{"formula": "GePbCSn", "sg": "P4̄m2", "xc": "r²SCAN", "calculated band gap [eV]": 0.00}
{"formula": "Ga2NP", "sg": "Pm", "case": "+1% biaxial strain in the (100) plane", "xc": "PBEsol", "calculated band gap [eV]": 0.00}
{"formula": "Rb4TiPtBr12", "sg": "P-3m1", "xc": "HSE06", "calculated band gap [eV]": 2.38}
{"formula": "W₂SSe₃", "sg": "P3m1", "xc": "PBE+D3(BJ)", "calculated band gap [eV]": 0.80}
{"formula": "Mn₂NiS₂Se", "sg": "P3m1", "case": "+2% biaxial strain in the (11-20) plane", "xc": "PBEsol", "calculated band gap [eV]": 0.00}
{"formula": "lithium aluminum hafnium oxide LiAlHf₂O₆", "sg": "Pmm2", "xc": "PBE", "calculated band gap [eV]": 2.24}
{"formula": "cesium magnesium bromide CsMgBr₃", "sg": "P6₃/mmc", "xc": "HSE06@PBE", "calculated band gap [eV]": 5.41}
{"formula": "RbKH₄N₂", "sg": "Pm", "case": "+1.5% uniaxial strain along [100], other dimensions held", "xc": "r²SCAN", "calculated band gap [eV]": 2.55}